Simulation summary

- rhombohedral ZrTaSi2 (space group R-3m, #166): PBE average DOS within approximately ±0.4 eV of the Fermi level 0.512 states/eV per atom
- Si2CGe (space group P63mc): r2SCAN average DOS within approximately ±0.4 eV of the Fermi level 0.166 states/eV per atom
- monoclinic Ru3Pt5 (space group C2/m, #12), neutral Ru vacancy (next to 4 Pt and 8 Ru), 24-atom simulation cell: optB88-vdW average DOS within approximately ±0.4 eV of the Fermi level 1.157 states/eV per atom
- rhombohedral ordered TiAl0.5Ga0.5O3 (space group R3, #146): RPBE average DOS within approximately ±0.4 eV of the Fermi level 0.504 states/eV per atom, spin polarisation of the electronic states near the Fermi level 97.84 %, highest spin moment of any atom 0.884 μB
- orthorhombic PtNi3 (space group Cmmm, #65): PBEsol average DOS within approximately ±0.4 eV of the Fermi level 1.489 states/eV per atom, spin polarisation of the electronic states near the Fermi level -54.70 %, highest spin moment of any atom 0.789 μB
- trigonal TaSSe (space group P3m1, #156), neutral Ta vacancy (site 4 of 4), 36-atom simulation cell: PBE+D3(BJ) average DOS within approximately ±0.4 eV of the Fermi level 0.558 states/eV per atom
- rhombohedral Co3PdGeSi3 (space group R3, #146): r2SCAN (remark: doubtful: the average over energy may be far from the value at the Fermi level itself, and can even change the other way) average DOS within approximately ±0.4 eV of the Fermi level 0.356 states/eV per atom
- monoclinic ordered PdSi0.5Ge0.5 (space group P21, #4): PBE (remark: doubtful: the average over energy may be far from the value at the Fermi level itself, and can even change the other way) average DOS within approximately ±0.4 eV of the Fermi level 0.336 states/eV per atom
- orthorhombic Hf4Ti4Si5 (space group Cmmm, #65), Ga on the Si site (site 2 of 4), 1 in every 10 substituted: PBE average DOS within approximately ±0.4 eV of the Fermi level 0.889 states/eV per atom
- orthorhombic phosphorus (P) (space group Cmce, #64): PBE+D3(BJ) average DOS within approximately ±0.4 eV of the Fermi level 0.074 states/eV per atom
- monoclinic ordered Hf0.5Zr0.5STe (space group Pm, #6), As on the S site (site 2 of 4), 12.5% As doping: optB88-vdW average DOS within approximately ±0.4 eV of the Fermi level 0.220 states/eV per atom
- tetragonal Cu2TlTe2 (space group I4/mmm, #139), Mn on the Cu site, 1 in every 10 substituted: r2SCAN average DOS within approximately ±0.4 eV of the Fermi level 0.357 states/eV per atom, spin polarisation of the electronic states near the Fermi level 4.95 %, net spin magnetization integrated over the cell 4.09 μB, highest spin moment of any atom 4.098 μB
- Ti2TaVSi4 (space group Pmmm): PBEsol average DOS within approximately ±0.4 eV of the Fermi level 0.592 states/eV per atom
- trigonal NbMoC2 (space group P-3m1, #164): TPSS average DOS within approximately ±0.4 eV of the Fermi level 0.614 states/eV per atom
- orthorhombic TiVMn2B2 (space group Fmm2, #42): LDA average DOS within approximately ±0.4 eV of the Fermi level 0.856 states/eV per atom, spin polarisation of the electronic states near the Fermi level 4.38 %, highest spin moment of any atom 0.432 μB
- PtAlGa (space group F-43m): PBE (remark: doubtful) average DOS within approximately ±0.4 eV of the Fermi level 0.344 states/eV per atom